formula & case & theory & remark & C 1s binding energy (referenced to the Fermi level, calibrated to one measured line) [eV] \\
\hline
bare Cu(111) & C atom (bonded to 2 H, O and C; one of 2 alike) of intact adsorbed ethylene glycol, coverage 1.14 per nm² & PBEsol ΔSCF on r2SCAN+rVV10 geometries & - & 286.04 \\
clean Ru(0001) & C atom (bonded to 3 H and N; one of 8 alike) of intact adsorbed Ta(NMe2)5, coverage 0.99 per nm² & RPBE ΔSCF on r2SCAN+rVV10 geometries & its lab check passed, but had no case like this; at best metastable, as a reacted form is lower & 285.42 \\